DFT results

- wurtzite cadmium telluride: r²SCAN+rVV10 E_f -0.5 eV atom⁻¹; vs expt.: CdTe (F-43m): formation enthalpy -92.5 kJ/mol (single crystal, 298 K)
- AgInTeSe [I2₁2₁2₁]: phonons at Γ and the response to a field (r²SCAN+rVV10) AMSET input static dielectric constant ε0 11.9, effective energy of the polar optical phonons 21 meV
- DyIr2Si2 [P4/nmm], (103) surface: r2SCAN meta-GGA surface energy σ 1.8 J m-2
- Li₂GeTe₃ [Cmc2₁]: HSEsol total magnetic moment per atom 0.0 μ_B/atom
- Rb₂Hg(TeO₃)₂ [C2/m]: HSE06 hybrid DFT total magnetic moment per atom 0.0 μ_B/atom
- Li₃H₂ [R3̄m]: r²SCAN+rVV10 lowest principal plasma energy 2.24 eV, intermediate-to-maximum principal plasma frequency ratio 1, planar-surface αs 53 %, visible light transmittance of a film 10 nm thick 89 %, plasmonic quality factor −ε1/ε2 at 633 nm 0.00, reflectivity at 633 nm 50 %
- ZnGaPS [R3m], temperature: 600, bands: hse06, carriers: electrons, doping: 19: AMSET without the carriers' screening of phonons (r²SCAN's bands fitted to HSE06's, with spin-orbit coupling) n-type Seebeck coefficient S (10¹⁹ cm⁻³, 600 K, AMSET) -367 uV/K, n-type PF_max at 600 K calculated with AMSET 26.4 μW/(cm K²), maximum n-type power factor along the best axis at 600 K (AMSET) 27.9 μW/(cm K²), thermoelectric power factor (PF) anisotropy ratio, best/worst axis, with electron doping optimised for the best axis (AMSET, T = 600 K) 1.1, peak n-type ZT at 600 K with an assumed lattice thermal conductivity 0.78
- trifluoroiodomethane (CIF₃) [Cmce], (113) surface plane: r²SCAN+rVV10 surface energy σ 0.1 J m-2